Computed values

HfAg5 (P4/mmm), biaxially strained by +1% in the (001) plane
functional: PBEsol
lowest zone-center optical phonon frequency (negative if imaginary): 59.69 1/cm

TaNb2Au6Pb3 (Cmmm), on the lattice of TaNb2Au6Ga3
functional: PBEsol
lowest zone-center optical phonon frequency (negative if imaginary): 68.86 1/cm

KICl (Cm)
functional: HSE06
lowest zone-center optical phonon frequency (negative if imaginary): 12.32 1/cm

NbNi6Ga (P4/mmm)
functional: PBEsol
lowest zone-center optical phonon frequency (negative if imaginary): 147.9 1/cm
basal-plane ρ_e-ph at 300 K: 16.92 uOhm cm
c-axis resistivity due to electron-phonon scattering at 300 K: 21.84 uOhm cm
EPC constant λ: 0.080
electron mean free path (EMFP) at 300 K: 24.12 nm

K3AlP2 (Ibam), biaxially strained by +2.4% in the (001) plane
functional: r²SCAN
lowest zone-center optical phonon frequency (negative if imaginary): 61.14 1/cm

SiO2 (P-3m1)
functional: vdW-DF3-opt2
lowest zone-center optical phonon frequency (negative if imaginary): 541.5 1/cm

TiTaCr4 (F-43m), -1% biaxial strain in the (110) plane
functional: PBEsol
lowest zone-center optical phonon frequency (negative if imaginary): 176.6 1/cm

Pb3MgSe2Te2 (R3m), biaxially strained by +2% in the (10-10) plane
functional: SevenNet-0 (machine-learned potential)
lowest zone-center optical phonon frequency (negative if imaginary): 29.23 1/cm

Ta5NbRh2 (P-4m2)
functional: PET-OMAD-S (machine-learned potential)
lowest zone-center optical phonon frequency (negative if imaginary): 90.51 1/cm

Ta2Ga (P63/mmc)
functional: PET-OMat-S (machine-learned potential)
lowest zone-center optical phonon frequency (negative if imaginary): -52.82 1/cm

GaN (R3m)
functional: r²SCAN
lowest zone-center optical phonon frequency (negative if imaginary): 90.29 1/cm
orientation-averaged phonon thermal conductivity at 300 K: 163.9 W m-1 K-1
300 K lattice thermal conductivity (LTC) transverse to the c axis: 176.9 W m-1 K-1
average lattice thermal conductivity of the isotopically pure crystal at 300 K: 221.7 W m-1 K-1
measured: GaN (P63mc): thermal conductivity = 2 W/(cm K) (single crystal, 1e+18 carriers per cm³, in the basal plane, 298 K, n-type, laser flash); GaN (wurtzite, P63mc): thermal conductivity = 2.25 W/(cm K), or 225 W/(m K) (300 K)

CdSiN2 (I-42d), 5 GPa
functional: LDA
lowest zone-center optical phonon frequency (negative if imaginary): 130.5 1/cm
average high-frequency dielectric constant: 5.647
directionally averaged long-wavelength refractive index: 2.376
optical anisotropy Δn (n_e − n_o): -0.071

AlB3AsSb3 (Pmm2)
functional: HSE06
lowest zone-center optical phonon frequency (negative if imaginary): 98.20 1/cm

BaInGa3 (I-4m2), +1% biaxial strain in the (001) plane
functional: HSE06
lowest zone-center optical phonon frequency (negative if imaginary): 34.91 1/cm

ordered RbNaSe0.5Te0.5 (P4mm)
functional: PET-OMAD-S (machine-learned potential)
lowest zone-center optical phonon frequency (negative if imaginary): 52.60 1/cm
orientation-averaged phonon thermal conductivity at 300 K: 0.903 W m-1 K-1
300 K lattice thermal conductivity (LTC) transverse to the c axis: 0.992 W m-1 K-1
κ_L along the c axis at 300 K: 0.725 W m-1 K-1
average lattice thermal conductivity of the isotopically pure crystal at 300 K: 0.906 W m-1 K-1

NbReMo2Se8 (Pmm2), biaxially strained by -1.5% in the (010) plane
functional: rVV10
lowest zone-center optical phonon frequency (negative if imaginary): 26.01 1/cm

ScPdGaAl4 (P4/mmm)
functional: PET-MAD-S 1.6 (machine-learned potential)
lowest zone-center optical phonon frequency (negative if imaginary): 126.8 1/cm

Ca2MgN2 (C2/m), (001)-plane biaxial strain: +1%, cell clamped out of plane
functional: PBEsol
lowest zone-center optical phonon frequency (negative if imaginary): 146.8 1/cm

NaC2N2Br (C2/m)
functional: PBEsol
lowest zone-center optical phonon frequency (negative if imaginary): -112.3 1/cm
average high-frequency dielectric constant: 2.798
directionally averaged long-wavelength refractive index: 1.673

thallium(I) hexafluoroantimonate (R-3m), shear strain of +1.5% between the [1-100] and [11-20] directions
functional: r²SCAN
lowest zone-center optical phonon frequency (negative if imaginary): 30.52 1/cm
average high-frequency dielectric constant: 2.355
directionally averaged long-wavelength refractive index: 1.534

PdSe2Br6 (P-1), 4 GPa
functional: rVV10
lowest zone-center optical phonon frequency (negative if imaginary): 47.46 1/cm

BaCaAuAs (F-43m)
functional: SevenNet-l3i5 (machine-learned potential)
lowest zone-center optical phonon frequency (negative if imaginary): 53.34 1/cm

MgZnGa (I4mm)
functional: MACE-MPA-0 (machine-learned potential)
lowest zone-center optical phonon frequency (negative if imaginary): 105.5 1/cm

CdSbO2F (P21/m)
functional: SevenNet-l3i5+D3(BJ) (machine-learned potential)
lowest zone-center optical phonon frequency (negative if imaginary): -51.70 1/cm

Ta2CrIr (P4/mmm), biaxially strained by -1.2% in the (001) plane
functional: r²SCAN
lowest zone-center optical phonon frequency (negative if imaginary): 111.3 1/cm

ordered Li0.5K0.5AlS2 (I-4)
functional: PBEsol
lowest zone-center optical phonon frequency (negative if imaginary): 92.74 1/cm
average high-frequency dielectric constant: 4.337
directionally averaged long-wavelength refractive index: 2.083
optical anisotropy Δn (n_e − n_o): -0.042

InAl2B2As5 (R3m), shear strain of +2.25% between the [11-20] and [0001] directions
functional: PET-OMat-S (machine-learned potential)
lowest zone-center optical phonon frequency (negative if imaginary): 35.26 1/cm

La6Cu3Ni (Amm2), +0.5% uniaxial strain along [010]
functional: PBEsol
lowest zone-center optical phonon frequency (negative if imaginary): -34.87 1/cm

Na2HgTe2 (I4/mmm)
functional: PBEsol
lowest zone-center optical phonon frequency (negative if imaginary): -27.63 1/cm
energy at which optical absorption first reaches 10 per micrometre: 2.637 eV
optical reflectance for 589 nm light: 23.25 %
real refractive index (589 nm): 2.843
optical constant k at λ = 589 nm: 0.220
real refractive index (193 nm): 1.233

chalcopyrite AuInTe2
functional: PBEsol
lowest zone-center optical phonon frequency (negative if imaginary): 21.89 1/cm

beta-elemental tin (I41/amd), biaxially strained by +0.8% in the (100) plane
functional: MACE-MPA-0 (machine-learned potential)
lowest zone-center optical phonon frequency (negative if imaginary): 47.44 1/cm

L12 Pt3Sn (Pm-3m)
functional: r²SCAN
lowest zone-center optical phonon frequency (negative if imaginary): 86.96 1/cm